Calculated properties

We ran evGW0 on triclinic ordered Ga0.5Al1.5Te3 in No. 2 and found that its calculated band gap is 2.75 eV.